Computed values

Compound & Symmetry & System & Theory & Result \\
\hline
Mg2Ir3Zn3 & Amm2 & neutral Zn vacancy (12-fold site), 24-atom cell & DFT-r2SCAN & electronic density of states near the Fermi level (within about 0.4 eV) 0.622 states/eV per atom \\
Ru$_7$Mo$_3$W$_3$ & R3m & - & DFT-PBEsol & electronic density of states near the Fermi level (within about 0.4 eV) 1.006 states/eV per atom \\
Ba2Cu4SnGe3 & C222 & Sb substituting for Ge (4-fold site), 1 in 9 & DFT-HSE06 & electronic density of states near the Fermi level (within about 0.4 eV) 0.427 states/eV per atom \\
SnSi$_3$CGe$_3$ & Pmm2 & - & r2SCAN+D3(BJ) & electronic density of states near the Fermi level (within about 0.4 eV) 0.123 states/eV per atom \\
InZr$_2$ScN & P4/mmm & neutral Sc vacancy defect, supercell size: 30 atoms & DFT-HSE06 & electronic density of states near the Fermi level (within about 0.4 eV) 0.461 states/eV per atom \\
Al$_6$NiCo$_3$Ru$_2$ & Pmmm & Ga substitutional on Al (next to 6 Al, 4 Co, 2 Ni and 2 Ru), 1-in-12 replacement & DFT-PBEsol & electronic density of states near the Fermi level (within about 0.4 eV) 0.476 states/eV per atom; near-E$_F$ spin polarization 0.87 %; total magnetic moment per cell 0.262 μB; largest on-site spin moment 0.167 μB \\
Co$_7$Fe$_2$Sc$_3$ & R-3m & Cu substitutional on Fe, 1-in-6 replacement & SOGGA & electronic density of states near the Fermi level (within about 0.4 eV) 1.170 states/eV per atom; near-E$_F$ spin polarization -42.81 %; total magnetic moment per cell 32.85 μB; largest on-site spin moment 2.287 μB \\
IrLu$_6$Te$_2$ & P-62m & - & DFT-PBEsol & electronic density of states near the Fermi level (within about 0.4 eV) 0.855 states/eV per atom; highest Γ-point phonon frequency of the simulation cell 139.5 cm-1 \\
Pd$_2$HfMg & P6$_3$/mmc & Cu substitutional on Pd, 1-in-16 replacement & DFT-HSE06 & electronic density of states near the Fermi level (within about 0.4 eV) 0.493 states/eV per atom \\
Rh$_5$SiGe$_2$ & Pmc2$_1$ & - & DFT-r2SCAN & electronic density of states near the Fermi level (within about 0.4 eV) 0.486 states/eV per atom; energy of mixing ΔE$_{mix}$ (reference states: Rh$_5$Si$_3$ and Rh$_5$Ge$_3$, both in space group Pbam) 11.79 meV atom⁻¹ \\
Al$_{12}$Ni & Im-3 & - & HSE12s & electronic density of states near the Fermi level (within about 0.4 eV) 0.346 states/eV per atom \\
Al$_3$Au$_8$ & R-3c & Pb substitutional on Al (site 3 of 3), 1-in-12 replacement & optPBE-vdW & electronic density of states near the Fermi level (within about 0.4 eV) 0.222 states/eV per atom \\